Simulation summary

We ran one-shot HSE06 on r2SCAN+rVV10 orbitals and geometries on a free-standing (111) film of 6 cation layers cut from polar orthorhombic (Pca21) HfO2 (polar axis c, 1×2 cell, with 2 × (OH⁻ added on the positive face and H⁺ added on the negative face) per 90 Å² cell) (remark: not checked against measurements; sensitive to the arrangement of H) and found that its shift in bulk-based ionization potential from the bare-slab value (averaged over both surfaces) is -0.73 eV.
When gaseous AlCl2(hfac)⁻ (doublet, anion of: dichloro(hexafluoroacetylacetonato)aluminium) is calculated with ωB97X-D3(BJ), the distance between the central Al atom and a coordinating Cl atom is 2.137 Å, the distance between the central Al atom and a coordinating O atom is 1.771 Å, the θ(Cl–Al–Cl) is 110 degrees, the θ(Cl–Al–O) is 111 degrees and the θ(O–Al–O) is 102 degrees.
We ran HSE06 on W on Ge's site in rutile GeO2 (P42/mnm) (in its lowest form at each charge) (remark: the supercell may bias an open shell's anisotropy; not checked against measurements) and found that its formation energy relative to the unstrained crystal at -1.5% hydrostatic volume strain, defect charge 0 is 167 meV, its formation energy relative to the unstrained crystal at +1.5% hydrostatic volume strain, defect charge 0 is -156 meV, its formation energy at -2% (001) biaxial strain relative to the unstrained crystal, q = 0 is 203 meV, its formation energy at +2% (001) biaxial strain relative to the unstrained crystal, q = 0 is -114 meV, its strain-induced shift in formation energy for charge state q = 0, uniaxial stress along [100], ε = -1% is 22 meV and its strain-induced shift in formation energy for charge state q = 0, uniaxial stress along [100], ε = +1% is -22 meV.
We ran HSE06 on r2SCAN geometries on an In atom (neighbours O at 2.05, 2.07, 2.10, 2.13 and 2.32 Å; nearest metal In at 3.20 Å; 4.96 Å from the defect) at an O vacancy holding one H (charge 0; as H on metal; the missing O was bonded to 2 Ga and 1 Zn; nearest metals Ga at 1.7 Å, Ga at 1.8 Å, Zn at 2.0 Å, Ga at 3.5 Å and Zn at 3.6 Å) in a-InGaZnO (In:Ga:Zn = 1:3:2) (remark: not checked against measurements; a learned potential made the glass; this method's Ga and In couplings were 30 to 70% too small in two measured radicals; the isotropic part lacks core polarization; this form is never the stable one in HSE06) and found that its isotropic hyperfine constant A_iso of ¹¹⁵In is 70.4 MHz, its ¹¹⁵In hyperfine coupling tensor principal component (smallest in magnitude) is 66.6 MHz, its principal ¹¹⁵In hyperfine coupling constant of intermediate magnitude is 66.8 MHz and its ¹¹⁵In hyperfine interaction along the principal axis of strongest coupling is 77.9 MHz.
When atomic H adsorbed on Ir(111) precovered with 2.5 (MeCp) per nm² (1.61 nm² cell) is calculated with rev-vdW-DF2, the shortest H-Ir distance (adsorbate H, surface Ir) is 1.60 Å.
When HBr adsorbed on Ge(100)-(2×1) with one OH and one H per dimer, all OH on the same side of the row (coverage 0.78 per nm², intact) is calculated with rev-vdW-DF2//r2SCAN+rVV10 (remark: not checked against measurements; at best metastable, as a reacted form is lower in r2SCAN+rVV10), the E_slab+ads − E_slab − E_ads,free is -0.29 eV.
We ran optB88-vdW//rev-vdW-DF2 on N2O adsorbed on Ru(0001) precovered with 1.3 hfac per nm² (1.59 nm² cell, hfac: hexafluoroacetylacetonate) (remark: the same calculation in rev-vdW-DF2 missed its lab check on clean surfaces; an adsorbed state may be short-lived; the clean surface's cell may differ in width) and found that its adsorption energy penalty vs. the clean surface (positive = weaker binding) is 0.04 eV.
We ran RPBE at r2SCAN's lattice on C_N–B_Si in beta-silicon nitride (No. 176) (charge +2, C1 symmetry, local vibrational mode: the 2nd highest of 3) and found that its harmonic vibrational frequency is 1195 1/cm.
When Hf_Zr in ferroelectric orthorhombic zirconia is calculated with r2SCAN with HSE06 band edges (remark: spin-orbit coupling matters here, and is left out; less sure for a partly filled d or f shell; the carriers may be the host's own; a charge may not be stable; the host's gap may be too narrow), the (+2/0) level relative to the valence band maximum is 0.59 eV and the (+2/0) level's depth below the conduction band minimum is 4.91 eV.
We ran transition-state theory on rev-vdW-DF2//r2SCAN+rVV10 on dicarbonyl(methylcyclopentadienyl)(nitrosyl)molybdenum adsorbed on a full inhibitor layer of bis(dimethylamino)dimethylsilane (bound by SiMe2(NMe2)2 + H* → SiC4H12N* + C2H7N; 1.8 per nm²) on amorphous Al2O3 with 7.2×10¹⁴ OH/cm² (1.11 nm² cell) (remark: not checked against measurements; one patch of a glass that a learned potential made; the slab has a lower form; with estimated vibrations) and found that its log10 of the rate constant for non-dissociative desorption in s⁻¹ at 150 °C is 12.8.
We ran r2SCAN+rVV10 on polar orthorhombic (Pca21) ZrO2 with Zn on 3.12% of the cation sites and compensating vacancies on 1.56% of the O sites ((001) film at 0% biaxial strain, one quasi-random Zr31ZnO63 cell, single domain, axis 1 the long one and 3 along the polarization as counted from fluorite) and found that its clamped-ion piezoelectric constant e33 is 0.62 C/m², its internal-strain term of e33 is -2.13 C/m² and its elastic constant C33 without internal-strain relaxation is 416 GPa.
When antipolar o-Hf0.5Zr0.5O2 (Pbca) with Ge substituted at 18.8% of the cation sites (stress-free, one quasi-random Hf13Zr13Ge6O64 cell) is calculated with HSE06 on r2SCAN+rVV10 geometries (remark: not checked against measurements), the calculated band gap (counting any defect levels) is 4.8 eV.
We ran detailed balance with unit sticking on rev-vdW-DF2 on AlH2(CH3) on the Al-terminated (110) surface of Al3Ti (remark: this method missed its lab check on binding energies) and found that its log10 of the desorption rate constant in s⁻¹ at 200 °C is -2.5, its log10 of the desorption rate constant in s⁻¹ at 300 °C is 0.9 and its log10 of the desorption rate constant in s⁻¹ at 400 °C is 3.3.
When the gas-phase dissociation As(OMe) → As + OCH3 is calculated with B2GP-PLYP-D3(BJ)//ωB97X-D3(BJ) (remark: not checked against measurements), the BDE at 0 K is 2.73 eV.
We ran optB88-vdW//rev-vdW-DF2 on the reaction NH2* + O* → NH* + OH* on the Al/Ni-terminated NiAl(110) surface (remark: not checked against measurements) and found that its reaction energy relative to isolated adsorbed species, without coadsorbate interactions is 0.26 eV.
When a Ti atom (bonded to 4 N at 1.94 to 2.15 Å and 1 O at 1.95 Å; 2.2 Å from the defect's centre; in the electrode's outer plane) at an N vacancy (in the electrode's outer plane) in a stack of monoclinic HfO2(010) between TiN(001) electrodes with 3.7 more O per nm² is calculated with r2SCAN (remark: one small model of the interface), the net atomic charge of Ti from Bader analysis of the ground state is 1.84 e.